{"formula": "platinum phosphide PtP2", "sg": "C2/c", "xc": "DFT-r2SCAN", "formation energy per atom [eV atom⁻¹]": -0.68}
{"formula": "Zr2Re6Pt intermetallic", "sg": "Immm", "xc": "DFT-r2SCAN", "formation energy per atom [eV atom⁻¹]": -0.07}
{"formula": "niobium tungsten boride NbW2B4", "sg": "Immm", "xc": "DFT-PBE", "formation energy per atom [eV atom⁻¹]": -0.52}
{"formula": "lutetium aluminum oxide LuAl3O6", "sg": "R3", "xc": "DFT-r2SCAN", "formation energy per atom [eV atom⁻¹]": -3.36}
{"formula": "thallium cadmium tin telluride Tl2CdSnTe4", "sg": "I-42m", "xc": "r2SCAN+rVV10", "formation energy per atom [eV atom⁻¹]": -0.38}
{"formula": "AcAsS", "sg": "Pnma", "xc": "r2SCAN+D4", "formation energy per atom [eV atom⁻¹]": -1.90}
{"formula": "KInCl", "sg": "P4/nmm", "xc": "r2SCAN+rVV10", "formation energy per atom [eV atom⁻¹]": -1.29}
{"formula": "Li3Sc(BO3)2", "sg": "P1", "xc": "DFT-HSE06", "formation energy per atom [eV atom⁻¹]": -2.69}
{"formula": "LiPb2SbTe4", "sg": "C2/m", "xc": "r2SCAN+rVV10", "formation energy per atom [eV atom⁻¹]": -0.49}
{"formula": "rubidium sodium tin fluoride RbNaSn2F6", "sg": "R-3", "xc": "r2SCAN+rVV10", "formation energy per atom [eV atom⁻¹]": -2.54}
{"formula": "GeCl3", "sg": "R-3", "xc": "r2SCAN+D4", "formation energy per atom [eV atom⁻¹]": -1.06}
{"formula": "mercury tin chloride HgSnCl3", "sg": "C2/m", "xc": "r2SCAN+rVV10", "formation energy per atom [eV atom⁻¹]": -1.00}
{"formula": "K4AlGe", "sg": "P4/nmm", "xc": "DFT-r2SCAN", "formation energy per atom [eV atom⁻¹]": -0.11}
{"formula": "Ge5Te4Se", "sg": "R3m", "xc": "r2SCAN+D4", "formation energy per atom [eV atom⁻¹]": -0.06}
{"formula": "silver phosphide AgP2", "sg": "P21/c", "xc": "DFT-r2SCAN", "formation energy per atom [eV atom⁻¹]": -0.03, "experimental value": "formation enthalpy -43.3 kJ/mol, or -0.15 eV/atom (298.15 K)"}
{"formula": "Li3Pt2Bi2 intermetallic", "sg": "I-42d", "xc": "DFT-r2SCAN", "formation energy per atom [eV atom⁻¹]": -0.56}
{"formula": "TlOCN", "sg": "Ima2", "xc": "DFT-r2SCAN", "formation energy per atom [eV atom⁻¹]": -0.53}
{"formula": "barium strontium niobium oxide BaSrNb2O7", "sg": "Cmc21", "xc": "DFT-r2SCAN", "formation energy per atom [eV atom⁻¹]": -3.18}
{"formula": "lithium niobium oxide Li3NbO4", "sg": "Pmn21", "xc": "DFT-PBEsol", "formation energy per atom [eV atom⁻¹]": -2.45}
{"formula": "GeIBr", "sg": "Pnma", "xc": "DFT-r2SCAN", "formation energy per atom [eV atom⁻¹]": -0.42}
{"formula": "scandium copper silicide ScCuSi", "sg": "P-62m", "xc": "DFT-r2SCAN", "formation energy per atom [eV atom⁻¹]": -0.70}
{"formula": "MgV2CN2", "sg": "P-3m1", "xc": "DFT-r2SCAN", "formation energy per atom [eV atom⁻¹]": -0.96}
{"formula": "thallium lutetium tungsten oxide TlLuW2O8", "sg": "P-3m1", "xc": "r2SCAN+rVV10", "formation energy per atom [eV atom⁻¹]": -2.51}
{"formula": "lead dysprosium tantalum oxide Pb2DyTaO6", "sg": "C2/c", "xc": "DFT-r2SCAN", "formation energy per atom [eV atom⁻¹]": -2.60}
{"formula": "Ti2MoCd intermetallic", "sg": "P4/mmm", "xc": "r2SCAN+rVV10", "formation energy per atom [eV atom⁻¹]": -0.13}
{"formula": "lanthanum tin nitride La3SnN", "sg": "Pm-3m", "xc": "r2SCAN+rVV10", "formation energy per atom [eV atom⁻¹]": -1.19}
{"formula": "scandium iridium silicide ScIrSi2", "sg": "Pnma", "xc": "DFT-r2SCAN", "formation energy per atom [eV atom⁻¹]": -0.94}
{"formula": "KSb3O4I2", "sg": "P1", "xc": "DFT-r2SCAN", "formation energy per atom [eV atom⁻¹]": -1.29}
{"formula": "CsTlThCl6", "sg": "F-43m", "xc": "r2SCAN+rVV10", "formation energy per atom [eV atom⁻¹]": -2.23}
{"formula": "silver phosphide AgP3", "sg": "I-42d", "xc": "DFT-r2SCAN", "formation energy per atom [eV atom⁻¹]": 0.08, "experimental value": "AgP3 (phase not stated): formation enthalpy -16.6 kcal/mol (298 K)"}
{"formula": "palladium telluride PdTe", "sg": "R3m", "xc": "r2SCAN+rVV10", "formation energy per atom [eV atom⁻¹]": -0.37, "experimental value": "PdTe (kotulskite, P63/mmc): formation enthalpy -37.7 kJ/mol (298.15 K)"}
{"formula": "barium lead vanadium oxide BaPb2V2O8", "sg": "R-3m", "xc": "DFT-r2SCAN", "formation energy per atom [eV atom⁻¹]": -2.42}